Computed values

4H-SiC [P63mc], Te on C's site, 4H polytype, quasi-cubic (k) C site, neutral, averaged over directions by PBEsol (partly with r2SCAN force constants) + T-matrix and Boltzmann transport (remark: the same calculation in r2SCAN missed its lab check; from a small supercell, whose images affect the defect strongly) → defect concentration giving Δκ_L/κ_L,0 = −10% at 300 K 1.1e+18 per cm³, defect concentration giving Δκ_L/κ_L,0 = −50% at 300 K 2.7e+19 per cm³